DFT results

| crystal | symmetry | method | remark | energy of mixing from HgSe and HgS in the P3221 structure [meV/atom] |
|---|---|---|---|---|
| monoclinic Hg6Se5S | C2, monoclinic | r2SCAN | doubtful: it includes the strain energy of another functional's geometry | 2.180 |